- Te incorporated on Ge or Si sites at the boundary between the Si$_{0.75}$Ge$_{0.25}$ layer and the underlying Si(001), 2D concentration of 0.84×10¹⁴ atoms per cm²: r2SCAN (remark: the alloy is an ordered stand-in) segregation energy (from the interior of Si) 0.00 eV, segregation energy (from the interior of Si0.75Ge0.25) 0.10 eV
- In_Si substitutional impurity at the NiSi$_2$(111)∥Si(111) interface, type-B orientation, 2D concentration of 1.95×10¹⁴ atoms per cm²: HSE06 (remark: an idealized interface; the same calculation in r2SCAN failed its lab check) segregation energy (from the interior of Si) -1.02 eV, segregation energy (from the interior of NiSi2) 0.00 eV, partition energy (inside NiSi2 less inside Si) -1.02 eV, shift of the electron barrier (doped less clean) 0.07 eV
- Sb incorporated on Ge or Si sites at the boundary between the Si$_{0.75}$Ge$_{0.25}$ layer and the underlying Si(001), 2D concentration of 0.84×10¹⁴ atoms per cm²: r2SCAN (remark: the alloy is an ordered stand-in) segregation energy (from the interior of Si) -0.03 eV, segregation energy (from the interior of Si0.75Ge0.25) 0.01 eV
- Hf in place of Ga at the interface of Au(001) on β-Ga2O3(100), 2.83×10¹⁴ per cm²: HSE06 (remark: a lone dopant may differ; an idealized interface; the same calculation in r2SCAN failed its lab check on Si and Ge) segregation energy (from the interior of β-Ga2O3) -1.35 eV, shift of the electron barrier (doped less clean) -0.34 eV
- substitutional Sc on the Ni site at the NiSi(101)/Si(111) interface, 2D concentration of 0.97×10¹⁴ atoms per cm²: r2SCAN (remark: another sort of site lies lower; an idealized interface; this method failed its lab check) segregation energy (from the interior of NiSi) -2.52 eV, shift of the electron barrier (doped less clean) -0.03 eV
- As_Si at the graded SiO$_2$/Si(111) interface, 2D concentration of 1.95×10¹⁴ atoms per cm²: r2SCAN (remark: a nearly equal site gives another shift; an idealized interface; this method failed its lab check) segregation energy (from the interior of Si) -0.01 eV
- substitutional C at the SiO$_2$/Si(110) interface, Si site, abrupt interface model, 2D concentration of 1.59×10¹⁴ atoms per cm²: HSE06 (remark: an idealized interface; this method failed its lab check) segregation energy (from the interior of Si) -0.31 eV, potential step from the dopant (rise of SiO2's bands against Si's) 0.04 eV
- zinc sitting on aluminum or gallium sites where the AlN layer meets the underlying GaN(0001), 2D concentration of 2.85×10¹⁴ atoms per cm²: r2SCAN segregation energy (from the interior of GaN) -0.05 eV, segregation energy (from the interior of AlN) -0.26 eV, partition energy (inside AlN less inside GaN) 0.21 eV